First-principles data

H/Si(111) with one H atop every surface Si atom, recoil ejection of Si from the surface, kick along the outward normal to the Si atom, which has 4 Si-Si bonds to the surface and lies 2.26 Å below the highest atom, 1.15 nm² cell at 0 K | r²SCAN molecular dynamics (remark: not checked against measurements) | outward E$_{kin}$ of Si after escape (estimate for 13.28 eV recoil) 0.46 eV